Computed values

* a-InGaZnO4 model prepared by cooling at 3 K/ps, O atom (bonded to 1 Ga and 2 Zn; 3.39 Å from the defect) at an O vacancy holding two H (charge 0; as two H on metals; the missing O was bonded to 3 Ga; nearest metals Ga at 1.6 Å, Ga at 2.1 Å, Ga at 2.8 Å, Ga at 2.9 Å and Zn at 3.3 Å): r2SCAN (remark: such values missed their lab check; a learned potential made the glass; includes a lasting rearrangement of the glass) ¹⁷O NMR quadrupolar coupling parameter C_Q -4.41 MHz, asymmetry ηQ of the quadrupole coupling tensor 0.76
* amorphous oxide with a metal composition of In:Ga:Zn = 1:1:2, O atom (bonded to 1 In and 3 Zn; 3.02 Å from the defect) at an O vacancy holding one H (charge +1; as H on metal; the missing O was bonded to 2 In and 2 Zn; nearest metals Zn at 1.9 Å, In at 2.1 Å, In at 2.5 Å, Zn at 3.0 Å and Ga at 3.4 Å): r2SCAN (remark: such values missed their lab check; a learned potential made the glass; the sign means little, as η is near 1) ¹⁷O NMR quadrupolar coupling parameter C_Q 1.17 MHz, asymmetry ηQ of the quadrupole coupling tensor 0.92
* amorphous oxide with a metal composition of In:Ga:Zn = 2:2:1, O atom (bonded to 2 Ga and 1 Zn at 1.86 to 2.13 Å), non-defective cell, melt-quench realization 2: HSE06 on r2SCAN geometries (remark: such values missed their lab check; a learned potential made the glass) ¹⁷O NMR quadrupolar coupling parameter C_Q 4.84 MHz
* amorphous oxide with a metal composition of In:Ga:Zn = 10:1:1, O atom (bonded to 4 In; 2.86 Å from the defect) at interstitial H (charge -1; as a hydroxyl; nearest metals In at 2.4 Å, In at 2.5 Å, In at 2.6 Å, In at 2.9 Å and In at 3.1 Å): LAK on r2SCAN geometries (remark: such values missed their lab check; a learned potential made the glass; it may ionize in a larger cell; metals trap two of the electrons, and in HSE06 such forms are almost never as stable as charge +1) ¹⁷O NMR quadrupolar coupling parameter C_Q 1.90 MHz